| Crystal | Symmetry | Method | Remark | Result |
|---|---|---|---|---|
| tetragonal ordered CuGa0.5In0.5S2 | #82 | GGA-PBE | - | density 4.454 g/cm³; mean distance to the nearest neighbour 2.345 Å; lattice constant a 5.471 Å; lattice constant c 10.96 Å; mean distance from the In site to its 4 nearest neighbours 2.506 Å |
| cubic LiGa3 | #221 | GGA-PBEsol | doubtful | mean Fermi velocity 12.67 10⁵ m/s |